Computed values

With r²SCAN+rVV10, we obtain for Hf0.5Zr0.5O2:Mg (Pca2₁, 3.12% cation-site substitution, 1.56% of O sites vacant for charge balance) ((001) layer biaxially strained by +1%, one Zr16Hf15MgO63 quasirandom cell, no configurational averaging) (remark: not checked against measurements) an average low-frequency dielectric constant at constant strain of 23.8, an ε_zz^S (static, z along the film normal) of 25.2, a one third of the trace of the optical dielectric tensor of 4.82, an ε_11^S (static, a = long axis) of 20.4, a b-axis static k value at fixed strain of 25.8 and a static dielectric constant parallel to the polarization axis c at constant strain of 25.2. With scalar-relativistic ωB97M-V, we obtain for the isolated neutral Zr–Tc diatomic system (CM-frame energies, classical scattering off the repulsive wall of the lowest electronic state found) (remark: not checked against measurements) a MTCS at 100 eV of 4.38 Å², a MTCS at 300 eV of 2.97 Å², a MTCS at 1000 eV of 1.72 Å² and a MTCS at 3000 eV of 0.903 Å².